DFT results

Sr2NiPdAl4 (#38) by r2SCAN → position of the reflectivity dip 520 nm, reflectance at the dip minimum 40 %
Ba2SrPoO6 (R-3) by r2SCAN → magnitude of C_Q(Sr) 20.8 MHz, max. NQR freq. (Sr) 3.47 MHz, electric field gradient V_zz at Po 0.089 ×10²¹ V/m², η_Q(Po) 0.00, electric field gradient V_zz at O 10.5 ×10²¹ V/m², η_Q(O) 0.13
LaHfAs2 (#166) by r2SCAN → mean Bader charge on lanthanum atoms 1.54 e, mean Bader charge on hafnium atoms 1.80 e, mean Bader charge on arsenic atoms -1.67 e
NaTbSe2 (#166) by r2SCAN+rVV10 → shear modulus G 29.8 GPa, E 73.1 GPa, Poisson's ratio σ 0.23, D_calc 5.59 g/cm3, K 43.4 GPa, A_U 0.43
Mg2AgAl (#38) by r2SCAN → ε″ (interband, 3 eV) 8.3, ε″ (interband, 5 eV) 1.8
sarcopside ferrous phosphate (#14) by r2SCAN+U → ΔE_f -2.2 eV atom⁻¹
Ca4MgAl2Si3O14 (#1) by r2SCAN → band gap pressure coefficient 24.5 meV/GPa, theoretical dE_g/d ln V -2.44 eV, theoretical rate of change of the minimum vertical gap with the natural logarithm of volume -2.73 eV, K 99.5 GPa
AuRhS2 (C2/c) by r2SCAN → electric field gradient V_zz at Rh 8.22 ×10²¹ V/m², η_Q(Rh) 0.77, electric field gradient V_zz at S 4.18 ×10²¹ V/m², η_Q(S) 0.47, magnitude of C_Q(S) 7.01 MHz, max. NQR freq. (S) 3.63 MHz